Computed values

formula, space group, system, theory, remark, result
AgInHfS4, "Imma, orthorhombic", -, r2SCAN, -, a-axis lattice constant 7.491 Å; b-axis lattice constant 7.606 Å; cell length c 11.05 Å
Hf3GeO8, "I-42m, tetragonal", "In dopant on a Hf site (8-fold site), 1 out of 12", HSE06, -, computed maximum gap around the Fermi energy 5.643 eV; computed HOMO-LUMO gap 0.000 eV; cell spin magnetic moment 1 Bohr magnetons; largest single-site spin moment (m_max) 0.100 Bohr magnetons
(010)-oriented Cd4HgSeTe4 surface, "Cm, monoclinic", t_film = 9.1 Å, HSE06, -, computed bandgap 1.90 eV
Mg2AgO6I, "R3, rhombohedral", "neutral native Mg interstitial, 40-site supercell", PBEsol, -, computed maximum gap around the Fermi energy 1.414 eV; computed HOMO-LUMO gap 0.678 eV
(100)-oriented CaHOF surface, "Pmn21, orthorhombic", t_film = 7.0 Å, r2SCAN+rVV10, -, surface energy per unit area 0.93 J m-2
(110)-oriented Ti2CrZn surface, "P4/mmm, tetragonal", t_film = 8.7 Å, HSE06, doubtful: it includes the strain energy of another functional's geometry, surface energy per unit area 2.39 J m-2
Ta2Ru5Co, "P4/mmm, tetragonal", -, SevenNet-l3i5 (machine-learned potential), -, G_VRH 44.53 GPa; VRH Young's modulus 126.7 GPa; C11 321.8 GPa; C12 227.2 GPa; C13 263.6 GPa; C33 329.1 GPa
(110)-oriented YbIr surface, "Pm-3m, cubic", t_film = 11.6 Å, N12, -, work function 3.25 eV
In4Ga3P3As4, Cm, "Ti substituting for In (next to 3 As and 1 P), 1 in 12", HSE06, doubtful, computed maximum gap around the Fermi energy 0.754 eV; largest single-site spin moment (m_max) 0.866 Bohr magnetons
NiFe, I41/amd, "(101) surface, 12.5 Å film", PBEsol+DMFT, -, computed bandgap 0.00 eV
HfTa3Si2, "Fmm2, orthorhombic", -, PET-OMAD-S (machine-learned potential), -, G_VRH 92.21 GPa; VRH Young's modulus 235.6 GPa; Poisson's ratio (Voigt–Reuss–Hill average) 0.277; aggregate compressional wave velocity V_P 4.765 km s⁻¹; v_t (polycrystal) 2.645 km s⁻¹; Θ_D (elastic) 345.8 K
Au3GaSn, "P21/m, monoclinic", -, HSE06, doubtful: it includes the strain energy of another functional's geometry, formation energy -0.11 eV atom⁻¹